DFT results

1. tetragonal MgB₂GeN₄ [I4̄2m, #121]: PBEsol volume 8.5 Å³ per atom